DFT results

When In2Ge2O7 (C2/m) at ambient pressure is measured, the band gap is 4.43 eV. Within HSE06@PBE, thortveitite-type indium germanate in C2/m, monoclinic (external pressure of 7.5 GPa) is found to have a calculated smallest direct gap of 3.878 eV.